Simulation summary

With r2SCAN, we obtain for Ga$_{4}$Mo$_{2}$Ti$_{5}$Hf (C2/m, monoclinic) (biaxial ε$_{∥}$ = +0.8%, (001) plane) (remark: without LO-TO splitting) an ω$_{max}$(Γ) of 297 1/cm.

With PET-MAD-S 1.6 (machine-learned potential), we obtain for Y$_{3}$ZnN (Pm$\bar{3}$m, cubic) a longitudinal sound velocity v$_{l}$ (polycrystalline) of 5.286 km s⁻¹, a v$_{t}$ (polycrystal) of 3.175 km s⁻¹ and a Debye temperature Θ$_{D}$ from the average sound velocity of 375.1 K.

With PET-OMAD-S (machine-learned potential), we obtain for Cu$_{3}$K$_{3}$As$_{2}$ (R$\bar{3}$m, rhombohedral) a heat of formation of -0.26 eV atom⁻¹.

With optB88-vdW, we obtain for TiSn3S3Se5 (P3m1) (+0.8% uniaxial strain along [1-100]) a cell volume per atom of 25.0 A^3/atom.

Calculations on GaAuV (P$\bar{6}$2m, hexagonal) (in the VIrGa lattice) with LAK yield a total magnetic moment per atom of 0.81 μ_B/atom.

Calculations on Ca2FeAgO6 (R-3) with PBEsol yield a total magnetic moment per atom of 0.33 μ_B/atom.

Calculations on Zn$_{5}$CuPd$_{2}$ (I4/mmm, tetragonal) with r2SCAN yield a phonon-limited basal-plane resistivity at 300 K of 8.142 micro-ohm cm, a c-axis ρ$_{e}$-ph at 300 K of 7.801 micro-ohm cm, an electron-phonon coupling strength λ of 0.407 and an electronic mean free path ℓ at 300 K of 11.14 nm.

Calculations on Cd$_{2}$AgCuBa$_{2}$S$_{5}$ (Cm, monoclinic) (biaxial ε$_{∥}$ = +2.25%, (001) plane) with r2SCANh+SOC yield a cell volume per atom of 24.3 A^3/atom.

With r2SCAN, we obtain for GaAs$_{2}$ (Pa$\bar{3}$, cubic) a longitudinal sound velocity v$_{l}$ (polycrystalline) of 4.449 km s⁻¹, a v$_{t}$ (polycrystal) of 2.442 km s⁻¹ and a Debye temperature Θ$_{D}$ from the average sound velocity of 296.2 K.

Calculations on Hf$_{5}$BN$_{4}$ (I4/m, tetragonal) (at 6 GPa) with HSE06 yield a calculated electronic band gap of 0.00 eV.

With HSE06, we obtain for Ni$_{2}$SrBaO$_{6}$ (Fm$\bar{3}$m, cubic) (remark: doubtful) a cell volume per atom of 11.7 A^3/atom.

Calculations on AuRbC$_{2}$ (P4/mmm, tetragonal) (uniaxial [001] strain of -1.5%) with PET-OMat-S+D3(BJ) (machine-learned potential) yield a cell volume per atom of 25.9 A^3/atom.